Calculated properties

ScNi2Al5 in I4/mmm; r2SCAN, from the Fermi surface; mean plasma frequency: 5.25 eV